Calculated properties

| Compound | Space group | System | Functional | Remark | Fault energy per unit area [mJ/m²] |
|---|---|---|---|---|---|
| zinc telluride | F-43m, cubic | (111) coherent twin boundary, rotation twin, p = 2×10²⁰ cm⁻³ | HSE06 on r2SCAN geometries | not checked against measurements; the cell has little or no gap | 8.3 |